Sc₃NiSi₃ (space group C2/m, no. 12), element: Si
functional: r2SCAN, with a core hole
average Si 2p3/2 binding energy (core-hole method): 98.26 eV
ΔEB of Si 2p3/2 (max − min over sites): 0.19 eV